1. W2Se3Te in P2/m, sheet, 2 layers: r2SCAN+D3(BJ) electron affinity 3.43 eV
2. ThCl4 in I41/a, (101) surface, 11.5 Å film: r2SCAN meta-GGA electron affinity 4.29 eV
3. ordered Mg$_{0.2}$Cd$_{0.8}$S$_{0.6}$Te$_{0.4}$ in I$\bar{4}$m2, No. 119, (100) face, film 4.3 angstroms in thickness: AM05 electron affinity 3.61 eV
4. PdTeO$_3$ in P2$_1$/m, No. 11, sheet, 1-layer-thick film: HSE06 hybrid DFT electron affinity 2.87 eV
5. YSc$_2$InN$_4$ in Imma, No. 74, (110) face, film 11.5 angstroms in thickness: mBEEF electron affinity 2.32 eV
6. B$_2$CS in I$\bar{4}$2d, No. 122, (110) face, film 7.3 angstroms in thickness: HSEsol electron affinity 4.11 eV
7. CsSnF$_3$ (cesium tin fluoride) in Pnma, No. 62, (010) face, film 6.8 angstroms in thickness: r2SCAN meta-GGA electron affinity 1.61 eV
8. UO$_2$F$_2$ (uranyl difluoride) in R$\bar{3}$m, No. 166, sheet, 4-layer: SOGGA electron affinity 6.29 eV